First-principles data

orthorhombic Zn3Te2S (Cmc21) by r²SCANh → static dielectric constant 9.6